First-principles data

Within r²SCAN+rVV10, P3121 AlAsO4(0001) on R-3 MgTiO3(0001) is found to have a work per unit area to separate the interface into two free surfaces of 1.81 J m⁻² and a shortest nearest-neighbor distance across the interface of 1.80 angstrom.

Within r²SCAN+rVV10, Mo3Te4(10-11) (R-3) on Zr(10-10) (P6_3/mmc) is found to have a work per unit area to separate the interface into two free surfaces of 2.38 J m⁻², a shortest nearest-neighbor distance across the interface of 2.75 angstrom and a Φ(Mo3Te4) − Φ(Zr) of 1.23 eV.

P63/mmc BN(0001) on R-3m Sr2NBr(10-14) was studied in r²SCAN+rVV10, where its work per unit area to separate the interface into two free surfaces equals 0.33 J m⁻², its shortest nearest-neighbor distance across the interface equals 3.17 angstrom and its dipole potential step across the interface equals -0.38 eV.

Within r²SCAN+rVV10, Ni2Si(101) (Pnma) on NdGa2(0001) (P6/mmm) is found to have a work per unit area to separate the interface into two free surfaces of 3.12 J m⁻², a shortest nearest-neighbor distance across the interface of 2.62 angstrom and a Φ(Ni2Si) − Φ(NdGa2) of 1.45 eV.

the N-terminated Ti3AlN(001)/Sr(111) interface was studied in r²SCAN+rVV10, where its reversible work per unit area to separate the interface into two free surfaces equals 1.37 J m⁻², its equilibrium wetting angle θeq equals 0 ° and its vertical distance across the interface equals 2.53 angstrom.

Within r²SCAN+rVV10, Y5Ge3(10-10) (P6_3/mcm) on BaBiO3(010) (C2/m) (remark: this method failed a lab check: work of separation) is found to have a work per unit area to separate the interface into two free surfaces of 4.41 J m⁻².

SnO(001) (P4/nmm) on PdSe2(001) (Pbca) was studied in r²SCAN+rVV10, where its work per unit area to separate the interface into two free surfaces equals 0.30 J m⁻², its shortest nearest-neighbor distance across the interface equals 3.52 angstrom and its dipole potential step across the interface equals -0.64 eV.

InGaP2(001) (P-4m2) [zincblende (100)] on Bi2O2S(110) (Pnnm) was studied in r²SCAN+rVV10, where its work per unit area to separate the interface into two free surfaces equals 0.62 J m⁻², its shortest nearest-neighbor distance across the interface equals 1.88 angstrom and its dipole potential step across the interface equals 1.06 eV.

Co2Al9(101) (P2_1/c) on PdCoO2(01-12) (R-3m) was studied in r²SCAN+rVV10, where its work per unit area to separate the interface into two free surfaces equals 2.66 J m⁻², its shortest nearest-neighbor distance across the interface equals 1.80 angstrom and its Φ(Co2Al9) − Φ(PdCoO2) equals -0.78 eV.

Within r²SCAN+rVV10, Pt(111) on BaO-ended BaTiO3(001) (cubic perovskite structure) (remark: this method failed a lab check: a work of adhesion's change between two substrates) is found to have a reversible work per unit area to separate the interface into two free surfaces of 0.88 J m⁻², a work of adhesion Wad (at most 2γ_metal) of 0.88 J m⁻² and an equilibrium wetting angle θeq of 126 °.

Within r²SCAN+rVV10, R-3m NaInS2(10-14) on P-4m2 CdZnTe2(100) [zincblende (110)] is found to have a work per unit area to separate the interface into two free surfaces of 0.28 J m⁻², a shortest nearest-neighbor distance across the interface of 2.72 angstrom and a dipole potential step across the interface of -1.04 eV.

Within r²SCAN+rVV10, HfSe3(001) (P2_1/m) on NiSi3P4(102) (I-42m) is found to have a work per unit area to separate the interface into two free surfaces of 0.16 J m⁻², a shortest nearest-neighbor distance across the interface of 2.55 angstrom and a dipole potential step across the interface of -0.30 eV.

two-layer Mn2NiSe4 was studied in r²SCAN+rVV10 (remark: this method failed a lab check: work of separation), where its energy per unit area required to separate the layers equals 0.466 J m⁻².

Within r²SCAN+rVV10, As2Te3(100) (C2/m) on RbTmS2(0001) (R-3m) is found to have a work per unit area to separate the interface into two free surfaces of 0.23 J m⁻², a shortest nearest-neighbor distance across the interface of 3.62 angstrom and a dipole potential step across the interface of 2.43 eV.

Cu6Sn5(110) (C2/c) on Cu3Al(001) (Pmmn) was studied in r²SCAN+rVV10, where its work per unit area to separate the interface into two free surfaces equals 2.52 J m⁻², its shortest nearest-neighbor distance across the interface equals 2.36 angstrom and its Φ(Cu6Sn5) − Φ(Cu3Al) equals -0.48 eV.

Within r²SCAN+rVV10, YGa2(0001) (P6/mmm) on C(0001) (P6_3/mmc) is found to have a work per unit area to separate the interface into two free surfaces of 1.93 J m⁻², a shortest nearest-neighbor distance across the interface of 2.65 angstrom and a Φ(YGa2) − Φ(C) of -0.85 eV.